Calculations on cadmium-doped wurtzite ZnO (25% of cation sites) ((0001) layer biaxially strained by -2%, one Zn36Cd12O48 quasirandom cell, no configurational averaging) with r²SCAN (remark: the same calculation in r2SCAN+rVV10 missed its lab check) yield an optical dielectric constant normal to the c-axis of 4.95 and a high-frequency dielectric constant parallel to the c axis of 5.10. Calculations on wurtzite AlN with B on 4.17% of the cation sites ((0001) film at +2% biaxial strain, one quasi-random Al46B2N48 cell) with GGA-PBEsol (remark: the same calculation in r2SCAN+rVV10 missed its lab check) yield an optical dielectric constant normal to the c-axis of 4.65 and a high-frequency dielectric constant parallel to the c axis of 4.83. With GGA-PBEsol, we obtain for wurtzite GaN with Sc on 33.3% of the cation sites, with the dopants filling adjacent basal planes in turn (stress-free, Ga32Sc16N48 cell) (remark: the same calculation in r2SCAN+rVV10 missed its lab check) an optical dielectric constant normal to the c-axis of 6.35 and a high-frequency dielectric constant parallel to the c axis of 6.36. Calculations on w-GaN with 12.5% Si and 4.17% compensating vacancies on the cation sublattice (zero stress, one Ga40Si6N48 special quasirandom structure (SQS)) with GGA-PBEsol (remark: the same calculation in r2SCAN+rVV10 missed its lab check) yield an optical dielectric constant normal to the c-axis of 5.61 and a high-frequency dielectric constant parallel to the c axis of 5.80. With LDA, we obtain for w-Al0.75Sc0.25N with 18.8% Si and 6.25% compensating vacancies on the cation sublattice (zero stress, one Al24Sc12Si9N48 special quasirandom structure (SQS)) (remark: the same calculation in r2SCAN+rVV10 missed its lab check) an optical dielectric constant normal to the c-axis of 5.25 and a high-frequency dielectric constant parallel to the c axis of 5.53. Calculations on Ca/Zr co-substituted wurtzite AlN with cation-site fractions of 8.33% Ca and 8.33% Zr ((0001) layer biaxially strained by +2%, one Al40Ca4Zr4N48 quasirandom cell, no configurational averaging) with LDA (remark: the same calculation in r2SCAN+rVV10 missed its lab check) yield an optical dielectric constant normal to the c-axis of 5.08 and a high-frequency dielectric constant parallel to the c axis of 5.33. With LDA, we obtain for lanthanum-doped wurtzite AlN (16.7% of cation sites) ((0001) layer biaxially strained by -1%, one Al40La8N48 quasirandom cell, no configurational averaging) (remark: the same calculation in r2SCAN+rVV10 missed its lab check) an optical dielectric constant normal to the c-axis of 5.57 and a high-frequency dielectric constant parallel to the c axis of 5.72. With r²SCAN, we obtain for w-AlN with 25% of the cation sites occupied by Mg and 25% by Hf (dopants in every other c-plane only) (Al24Mg12Hf12N48 cell at its equilibrium lattice parameters) (remark: the same calculation in r2SCAN+rVV10 missed its lab check) an optical dielectric constant normal to the c-axis of 5.09 and a high-frequency dielectric constant parallel to the c axis of 5.32.